[LDA] AlGeO3 (P-31m): formation energy = -2.57 eV per atom
[OFR2] cubic CoGaGe (#216): formation energy = -0.17 eV per atom
[r2SCAN+rVV10] antiperovskite Sc3InN: formation energy = -1.33 eV per atom
[r2SCAN] tetragonal Fe5Ni (#123) (remark: not the ground state): formation energy = 0.01 eV per atom
[r2SCAN] PtPdAgIn (Pmmm): formation energy = -0.40 eV per atom
[PET-MAD-S 1.6 (machine-learned potential)] SnPbAuCl7 (P1): formation energy = -0.96 eV per atom
[PET-MAD-S 1.6 (machine-learned potential)] monoclinic ordered Ba2Zn0.75Cd0.25 (#12): formation energy = -0.17 eV per atom
[MS-B86bl] tetragonal Sc3TiRh2 (#99): formation energy = -0.56 eV per atom
[PET-MAD-S 1.6 (machine-learned potential)] SrCuGe (P63/mmc): formation energy = -0.49 eV per atom
[r2SCAN] Ti3MoSi2 (Fmm2): formation energy = -0.67 eV per atom
[rSCAN] rhombohedral TlCd2BO3BrCl (#146) (remark: doubtful: it includes the strain energy of another functional's geometry): formation energy = -1.60 eV per atom
[r2SCAN] rhombohedral Ga3Al2P2Bi3 (#160): formation energy = -0.16 eV per atom
[PET-OMat-S (machine-learned potential)] orthorhombic HfZr2Pt3Zn3 (#38): formation energy = -0.84 eV per atom
[PBEsol] cubic BaSr2Mg (#225): formation energy = 0.03 eV per atom
[PET-OMat-S (machine-learned potential)] AgSbTe (C2/c): formation energy = -0.03 eV per atom
[LDA] tetragonal Pd6FeCoAg4 (#139) (remark: not the ground state; doubtful: it includes the strain energy of another functional's geometry): formation energy = 0.03 eV per atom
[PET-OMat-S (machine-learned potential)] L12 PtNi3 (Pm-3m): formation energy = -0.07 eV per atom
[r2SCAN+SOC] orthorhombic Y2ZnAl (#38): formation energy = -0.42 eV per atom
[r2SCAN] monoclinic ordered Li2Te0.5Se0.5S2 (#12): formation energy = -0.78 eV per atom
[PET-OMat-S (machine-learned potential)] tetragonal IrIn2 (#140): formation energy = -0.16 eV per atom
[SevenNet-l3i5 (machine-learned potential)] monoclinic ordered CdSnAs0.5Sb1.5 (#5): formation energy = -0.08 eV per atom
[r2SCAN] AgCu2Al (P4/mmm): formation energy = -0.07 eV per atom
[PBEsol] monoclinic YLuGe2O7 (#5): formation energy = -2.65 eV per atom
[r2SCAN+SOC] trigonal ordered Si0.5Ge0.25Sn0.25 (#156): formation energy = 0.12 eV per atom
[LDA] YNbO4 (Cmmm) (remark: doubtful: it includes the strain energy of another functional's geometry): formation energy = -3.38 eV per atom
[HSE06] orthorhombic OsPd5 (#65): formation energy = 0.19 eV per atom
[PBEsol] monoclinic Ge5Pb3C6 (#8): formation energy = 0.70 eV per atom
[rMS-RPBEl] Sn3Te5Se (R3) (remark: doubtful: it includes the strain energy of another functional's geometry): formation energy = -0.10 eV per atom
[r2SCAN+D3(BJ)] triclinic Na2PtI4Br2 (#2): formation energy = -1.06 eV per atom
[PBEsol] tetragonal Mn2AlPb (#107): formation energy = 0.15 eV per atom
[PET-OMat-S (machine-learned potential)] TiRh4Zn2Al (P4/mmm): formation energy = -0.78 eV per atom
[PBEsol+D3(BJ)] Ga2AlBP4 (I-42m) (remark: doubtful: it includes the strain energy of another functional's geometry): formation energy = -0.33 eV per atom